HSE06 hybrid DFT gives the (100) surface of AgTeO2(NO3) (Pbcn) (ending in O over O and AgTeON, from the bulk band edges) an electron affinity of 4.01 eV. r2SCAN+rVV10 with HSE06 band edges gives Sb_Se in BaSe₃ (P4̄2₁m) (site 2c at 0 0.5 0.17, in the growth that favours it most) a formation energy with Fermi level at valence band top (charge +1) of 0.70 eV, a formation energy with Fermi level at valence band top (charge 0) of 1.21 eV and a formation energy with Fermi level at valence band top (charge -1) of 2.11 eV.